First-principles data

We ran transition-state theory on ωB97M-V//r2SCAN+rVV10 on the reaction CoCp(CO)2 → Co(C5H5)(CO)* + CO (CoCp(CO)2 = dicarbonyl(cyclopentadienyl)cobalt) on OH-terminated amorphous HfO2 (6.7 OH nm⁻²) (supercell area 1.19 nm², p_gas = 10 Pa) (remark: r2SCAN+rVV10 missed its lab check on sticking probabilities; a higher saddle may lie on the way; one patch of a glass that a learned potential made; other bonds change too; the saddle may be that of another motion) and found that its activation energy of the reaction from the adsorbed state, from the local Arrhenius slope at 250 °C is 1.16 eV, its log10(k/s⁻¹) from the adsorbed state at 250 °C is 1.9, its common logarithm of the rate coefficient for the reverse process (per second) at 250 °C is 7.0 and its log10 of the reaction probability at 250 °C is -7.3.